Computed values

Cu2InAlSe3S (P1) | DFT (r2SCAN) (remark: signs depend on the cell's orientation) | piezoelectric strain coefficient (d31): 0.2 pC/N | piezoelectric strain coefficient (d32): -0.2 pC/N | piezoelectric strain coefficient (d33): 0.0 pC/N | piezoelectric strain coefficient (d34): -0.2 pC/N | piezoelectric strain coefficient (d35): 0.1 pC/N | piezoelectric strain coefficient (d36): 3.9 pC/N
Sr2CaP2 (Cmc21) | r2SCAN+rVV10 | formation energy: -1.29 eV per atom
CaZrRuO6 (P-31c) | DFT (r2SCAN) | rms displacement along one axis at 0 K (Ca): 0.050 Å | rms displacement along one axis at 0 K (Zr): 0.045 Å | rms displacement along one axis at 0 K (Ru): 0.035 Å | rms displacement along one axis at 0 K (O): 0.059 Å
CaLaBiFeO6 (Pc), at 300 K | r2SCAN+U | lattice thermal conductivity: 1.8 W/(m K) | isotopically pure lattice thermal conductivity: 1.8 W/(m K) | lattice thermal conductivity in 100 nm grains: 1.6 W/(m K) | lattice thermal diffusivity: 0.69 mm²/s | isochoric heat capacity: 2.65 MJ/(m³ K) | heat capacity weighted anharmonic linewidth percent of frequency: 5.0
Ca2YbRuO6 (P21/c), temp. 300 K | DFT (r2SCAN) | lattice thermal conductivity (a): 3.8 W/(m K) | lattice thermal conductivity (b): 3.7 W/(m K) | lattice thermal conductivity (c): 3.9 W/(m K)
sodium metathioborate (R-3c), electrons as charge carriers | r2SCAN+SOC | Seebeck coefficient at 900 K (doping 1e+18 per cm³): -784 μV/K | Seebeck coefficient at 900 K (doping 1e+19 per cm³): -585 μV/K | Seebeck coefficient at 900 K (doping 1e+20 per cm³): -386 μV/K | Seebeck coefficient at 900 K (doping 1e+21 per cm³): -184 μV/K
praseodymium oxysulphide (P-3m1) | DFT (r2SCAN) | mean on site force constant (Pr): 201 N/m | mean on site force constant (O): 144 N/m | mean on site force constant (S): 101 N/m
InO(OH) (Pmn21) | DFT (r2SCAN) | powder d: 1.58 pm/V | largest d with pump and harmonic polarised alike: 2.48 pm/V | Miller ratio: 0.068 pm/V
Na2Cu2ZrS4 (C2/m), temp. 300 K | DFT (r2SCAN) | frequency below which heat is carried in 100 nm grains (50%): 55 cm-1 | frequency below which heat is carried in 100 nm grains (90%): 179 cm-1
BaCaSnSb2 (Cmc21) | r2SCAN+rVV10 | mean phonon frequency (Ba): 77 cm-1 | mean phonon frequency (Ca): 144 cm-1 | mean phonon frequency (Sn): 87 cm-1 | mean phonon frequency (Sb): 90 cm-1
ordered Mg0.25Zn0.75S (P-43m) | DFT (r2SCAN) | rms displacement along one axis (Mg, 0 K): 5.8 pm | rms displacement along one axis (Mg, 300 K): 10.3 pm | rms displacement along one axis (S, 0 K): 5.0 pm | rms displacement along one axis (S, 300 K): 9.1 pm | rms displacement along one axis (Zn, 0 K): 4.7 pm | rms displacement along one axis (Zn, 300 K): 10.3 pm
CH3NH3AsO2·H2O (P21), mobile holes (h⁺) | r2SCAN+SOC | Seebeck coefficient at 600 K (doping 1e+18 per cm³): 650 μV/K | Seebeck coefficient at 600 K (doping 1e+19 per cm³): 452 μV/K | Seebeck coefficient at 600 K (doping 1e+20 per cm³): 254 μV/K | Seebeck coefficient at 600 K (doping 1e+21 per cm³): 68 μV/K
TiSe5 (Cmcm), at 300 K | r2SCAN+rVV10 (remark: metallic, and in good metals electrons carry most of the heat; the lattice part leaves out scattering by electrons, so may be too high) | lattice thermal conductivity (a): 7.5 W/(m K) | lattice thermal conductivity (b): 0.89 W/(m K) | lattice thermal conductivity (c): 3.0 W/(m K)
ordered InTe0.5S2.5 (P1), electrons as charge carriers | r2SCAN+SOC | Seebeck coefficient at 900 K (doping 1e+18 per cm³): -711 μV/K | Seebeck coefficient at 900 K (doping 1e+19 per cm³): -512 μV/K | Seebeck coefficient at 900 K (doping 1e+20 per cm³): -315 μV/K | Seebeck coefficient at 900 K (doping 1e+21 per cm³): -126 μV/K
niobium monophosphide (I41md), XPS P 2p signal, reference: CoP, in space group 62 | DFT (r2SCAN) | binding energy from the Fermi level: 128.12 eV | binding energy shift: -1.38 eV | initial state part of the shift: -1.60 eV | screening part of the shift: 0.22 eV
BaMo2O4(PO4)2 (P21/c), mobile holes (h⁺) | r2SCAN+SOC (remark: The holes are so heavy that they may hop rather than move in bands, which the calculation assumes) | Seebeck coefficient at 300 K (doping 1e+18 per cm³): 774 μV/K | Seebeck coefficient at 300 K (doping 1e+19 per cm³): 575 μV/K | Seebeck coefficient at 300 K (doping 1e+20 per cm³): 377 μV/K | Seebeck coefficient at 300 K (doping 1e+21 per cm³): 178 μV/K
Ag2CdSnSe3S (Cm), holes | r2SCAN+SOC (remark: The undoped crystal's own electrons and holes change the coefficient by 10 μV/K or more up to 10¹⁹ per cm³ at 600 K and up to 10²⁰ at 900 K, and the second set's often at heavier doping and lower temperature too. Those values, of which some even have their sign reversed, hang on the gap, and on giving electrons and holes the same relaxation time. r2SCAN usually makes a gap too narrow. HSE06 gives these bands a gap of 0.81 eV) | highest power factor over relaxation time (with a coefficient of at least 100 microvolt per K, 300 K): 10 ×10¹⁰ W/(m K² s)
Cs2HgPdCl6 (I4/mmm), mobile holes (h⁺) | r2SCAN+SOC (remark: The undoped crystal's own electrons and holes change the coefficient by 10 μV/K or more up to 10¹⁸ per cm³ at 900 K, and the second set's often at heavier doping and lower temperature too. Those values hang on the gap, and on giving electrons and holes the same relaxation time. r2SCAN usually makes a gap too narrow. HSE06 gives these bands a gap of 2.15 eV) | Seebeck coefficient at 300 K (doping 1e+18 per cm³): 588 μV/K | Seebeck coefficient at 300 K (doping 1e+19 per cm³): 390 μV/K | Seebeck coefficient at 300 K (doping 1e+20 per cm³): 202 μV/K | Seebeck coefficient at 300 K (doping 1e+21 per cm³): 81 μV/K
PtP2O6 (Pmna) | DFT (r2SCAN) | calculated band gap: 2.90 eV
hexagonal LaCl3 (P63/m) | r2SCAN and r2SCAN+rVV10 | electronic permittivity: 3.60 | ionic permittivity: 5.15 | refractive index: 1.90 | birefringence: 0.077 | reflectance below the gap: 0.096 | electronic polarisability: 11.7 Å³ per formula unit; vs lab value: electronic permittivity 3.71 (hexagonal, single crystal, along c, IR reststrahlen reflection fit), refractive index 1.9 (hexagonal)
ordered W0.25Mo0.75S2 (P-6m2) | r2SCAN+rVV10 | vibrational free energy (50 K): 54 meV/atom | vibrational free energy (100 K): 53 meV/atom | vibrational free energy (200 K): 44 meV/atom | vibrational free energy (298 K): 26 meV/atom | vibrational free energy (600 K): -67 meV/atom | vibrational free energy (1000 K): -247 meV/atom
NaY(PO4)F (C2/m), mobile holes (h⁺) | HSE06+SOC (remark: The holes are so heavy that they may hop rather than move in bands, which the calculation assumes) | Seebeck coefficient at 600 K (doping 1e+18 per cm³): 869 μV/K | Seebeck coefficient at 600 K (doping 1e+19 per cm³): 670 μV/K | Seebeck coefficient at 600 K (doping 1e+20 per cm³): 472 μV/K | Seebeck coefficient at 600 K (doping 1e+21 per cm³): 274 μV/K
PrZr2F11 (Ibam) | hybrid DFT (HSE06) | electronic permittivity: 2.23 | refractive index: 1.49 | birefringence: 0.031 | reflectance below the gap: 0.039 | electronic polarisability: 15.0 Å³ per formula unit
tetragonal InTe (I4/mcm), electrons | r2SCAN+SOC (remark: The undoped crystal's own electrons and holes change the coefficient by 10 μV/K or more up to 10¹⁹ per cm³ at 300 K, up to 10²⁰ at 600 K and up to 10²⁰ at 900 K, and the second set's often at heavier doping and lower temperature too. Those values hang on the overlap, and on giving electrons and holes the same relaxation time. r2SCAN can close a real gap. HSE06 gives these bands a gap of 0.15 eV) | Seebeck coefficient at 300 K (doping 1e+18 per cm³): -57 μV/K | Seebeck coefficient at 300 K (doping 1e+19 per cm³): -88 μV/K | Seebeck coefficient at 300 K (doping 1e+20 per cm³): -86 μV/K | Seebeck coefficient at 300 K (doping 1e+21 per cm³): -43 μV/K
Nowotny–Juza LiMgAs | HSE06+SOC | undoped Seebeck coefficient with scattering by density of states (900 K): -867 μV/K
C10H16CdN2O4S4 (P-1) | r2SCAN+rVV10 (remark: without LO-TO splitting) | highest zone-center phonon: 3140 cm⁻¹
cesium nickel tribromide (P63/mmc) | r2SCAN+U+rVV10 | formation energy: -1.27 eV per atom
CuV3O8 (P-1) | DFT (r2SCAN) | highest phonon frequency: 988 cm-1 | highest longitudinal phonon frequency at gamma: 988 cm-1 | mean phonon frequency: 394 cm-1 | Debye temperature of the mean phonon frequency: 756 K | widest phonon gap: 70 cm-1 | zero point energy: 73.3 meV/atom
BiCoSeO6 (P-31c), temp. 600 K | r2SCAN+U | frequency below which heat is carried (50%): 105 cm-1 | frequency below which heat is carried (90%): 369 cm-1
ErSCl (Pmmn) | r2SCAN+rVV10 | rms displacement along one axis at 0 K (Er): 0.036 Å | rms displacement along one axis at 0 K (S): 0.051 Å | rms displacement along one axis at 0 K (Cl): 0.061 Å
RbY3F10 (Fm-3m) | DFT (r2SCAN) | mean on site force constant (Rb): 44 N/m | mean on site force constant (Y): 270 N/m | mean on site force constant (F): 102 N/m
CoAsO4 (I41md) | r2SCAN+U | nearest neighbours (As–O): 1.78 Å | nearest neighbours (Co–O): 1.86 Å